We ran PBEsol+DMFT on intermetallic MnGa4 (space group No. 229) (at 2 GPa) and found that its largest lasting moment of a d shell in the paramagnet is 0.651 μB, its largest instantaneous moment of a d shell is 1.990 μB and its mass enhancement of the quasiparticles is 1.691. When SrPb3Te4 (strontium lead telluride) (space group No. 65) is calculated with DFT-HSE06, the calculated band gap is 1.46 eV. We ran PET-OMat-S (machine-learned potential) on V3IrGeSi3 (space group No. 146) and found that its volume is 13.7 Å³/atom. We ran GFN1-xTB (tight binding) on Ga3BP4 (space group No. 38) and found that its volume is 19.9 Å³/atom. Experimentally, NbSi2 (P6222) has a band gap of 0 eV (a metal, no gap). When C40 NbSi2 is calculated with r²SCAN+rVV10, the calculated band gap is 0.00 eV. When In2Ga4NP4As (space group No. 1) (+1% biaxial strain in the (100) plane, other dimensions held) is calculated with DFT-HSE06 (remark: without LO-TO splitting), the highest zone-center phonon is 533 cm-1. We ran DFT-PBEsol on SrCa4CdSe6 (strontium calcium cadmium selenide) (space group No. 12) and found that its formation energy is -1.77 eV/atom. We ran DFT-PBEsol on BeZnO2 (space group I-42d) and found that its volume is 9.0 Å³/atom. We ran DFT-r2SCAN on Au4O3 (gold oxide) (space group No. 141) and found that its volume is 16.5 Å³/atom. When Mg2ZnSn3O6 (magnesium zinc tin oxide) (space group No. 42) is calculated with evGW0@r²SCAN, the calculated band gap is 3.13 eV. When intermetallic FeCu2Al4 (space group No. 139) is calculated with DFT-PBEsol, the formation energy is -0.25 eV/atom. Experimentally, CoMnO3 (ilmenite, R-3) has a saturation moment per atom of 0.144 μB (extrapolated to 0 K and infinite field). When CoMnO3 (cobalt manganese oxide) (space group No. 146) is calculated with DFT-PBEsol (remark: doubtful: a reported test of magnetic order or of stability may not show what is said of it), the magnetic moment is 0.40 μB/atom. When Li2RaSiSe4 (space group No. 121) is calculated with DFT-HSE06, the calculated band gap is 3.00 eV. When ordered Ga0.25In0.75As0.75Sb0.25 (space group No. 8) is calculated with DFT-PBEsol, the lowest optical phonon at the zone centre (negative if imaginary) is 40.30 cm⁻¹. We ran HISS+SOC on In2Te (space group Cmcm) (+2% biaxial strain in the (100) plane, other dimensions held) and found that its calculated band gap is 0.00 eV. When ordered Mg0.5Hg0.5PbAs1.5P0.5 (space group No. 1) is calculated with DFT-r2SCAN, the volume is 28.9 Å³/atom.